DFT results

Fm-3m Al(111) on Pm-3m Ti3InN(100), fit 3; r2SCAN+rVV10; work of separation: 2.60 J/m²; shortest distance across: 2.09 Å; contact potential: 0.502 eV